DFT results

m-zirconia, palladium replacing zirconium, net charge +2, spin quantum number 1, approx. C1 local symmetry | r²SCAN on HSE06 geometries (remark: a lower, rearranged state exists) | sum of O atomic spin populations 1.94 electrons | sum of Pd atomic spin populations 0.12 electrons | sum of Zr atomic spin populations -0.06 electrons
rutile tin dioxide [P42/mnm, #136], tantalum–vacancy complex (Ta_Sn–V_Sn), spin-1/2 center with charge -2 and roughly C1 symmetry | r²SCAN on HSE06 geometries | sum of O atomic spin populations 1.02 electrons | sum of Sn atomic spin populations -0.02 electrons | sum of Ta atomic spin populations 0.00 electrons